r2SCAN+D4 gives Y3N2 in Fddd a bulk modulus of 113 GPa.
DFT (r2SCAN) predicts that Fe31P in Fm-3m has a bulk modulus of 172 GPa.
r2SCAN+rVV10 predicts that CaGaAlSe4 in P4/nbm has a bulk modulus of 40 GPa.
r2SCAN+rVV10 gives Rb3BiBr6 in Pnma a bulk modulus of 16 GPa.
r2SCAN+rVV10 gives CuGeAsTe in Pmn2_1 a bulk modulus of 66 GPa.
DFT (r2SCAN) gives CaMoO4 in P4/nbm a bulk modulus of 84 GPa. Experimentally, CaMoO4 (I41/a) has a bulk modulus of 81.92 GPa (293 K, adiabatic, Hill average from single-crystal elastic constants).
r2SCAN+U+rVV10 predicts that Mn2Sb3O6Cl in P2/c has a bulk modulus of 34 GPa.
DFT (r2SCAN) predicts that V6NiGa in Pm-3 has a bulk modulus of 194 GPa.
DFT (r2SCAN) predicts that La4PtCu3 in Pm has a bulk modulus of 59 GPa.
DFT (r2SCAN) predicts that Sc6As5Se in C2/m has a bulk modulus of 92 GPa.
DFT (r2SCAN) gives DyPt2In in P6_3/mmc a bulk modulus of 137 GPa.
r2SCAN+U predicts that WMoO4 in Cmmm has a bulk modulus of 234 GPa.
DFT (r2SCAN) gives La4Pt3 in R-3c a bulk modulus of 61 GPa.
DFT (r2SCAN) gives TlAsSe2 in P2_1/c a bulk modulus of 16 GPa.
DFT (r2SCAN) gives RhPt4 in I4/m a bulk modulus of 260 GPa.
r2SCAN+rVV10 predicts that Y5CuTe4 in I4/m has a bulk modulus of 62 GPa.
DFT (r2SCAN) predicts that Bi2P4O13 in C2/c has a bulk modulus of 51 GPa.
DFT (r2SCAN) predicts that Ti2TcOs in Fm-3m has a bulk modulus of 239 GPa.
DFT (r2SCAN) gives LaNbO3(TeO3) in P-1 a bulk modulus of 92 GPa.
DFT (r2SCAN) predicts that PbAl2S4 in Cccm has a bulk modulus of 40 GPa.
DFT (PBEsol) predicts that LiV2N3 in Cmcm has a bulk modulus of 156 GPa.
r2SCAN+rVV10 gives Ca2MgCu2 in C2/c a bulk modulus of 43 GPa.
DFT (r2SCAN) predicts that GdMoO4Cl in C2/m has a bulk modulus of 75 GPa.
DFT (r2SCAN) predicts that κ-Hf9W4Fe has a bulk modulus of 145 GPa.
r2SCAN+U+rVV10 gives CuMnCl3 in Pnma a bulk modulus of 31 GPa.
DFT (r2SCAN) gives CoCu in R-3m a bulk modulus of 181 GPa.
DFT-LDA gives Ti4ZnGe7 in I-4m2 a bulk modulus of 130 GPa.
DFT (r2SCAN) gives Cu2MgSiS4 in I-42m a bulk modulus of 81 GPa.
DFT (r2SCAN) predicts that BeCdSn2P4 in I-4 has a bulk modulus of 72 GPa.
r2SCAN+rVV10 gives YIrCu in Pnma a bulk modulus of 138 GPa.
DFT (r2SCAN) gives Sr5Mn5O13 in P4/m a bulk modulus of 137 GPa.
DFT (r2SCAN) gives Sm2Pd4Ga3 in Cmce a bulk modulus of 115 GPa.